trigonal La2O3(0001)/BeS(110) was studied in r2SCAN+rVV10 with HSE06 band edges, where its valence offset (film less substrate) equals -1.28 eV and its conduction offset (film less substrate) equals -0.08 eV.